Computed values

## Si(110), with one H on each top Si atom, then modified (H replaced by F: 4.8 per nm²), recoil ejection of F from the surface, kick along the outward normal to the F atom, which has 1 F-Si bond to the surface and lies 0.01 Å below the highest atom, 1.25 nm² cell at 0 K
r2SCAN+rVV10 on r2SCAN geometries results
remark: the same calculation in r2SCAN missed its lab check on differences between elements' cohesive energies
frozen-atom removal energy (to take neutral F far away with every atom frozen): 5.82 eV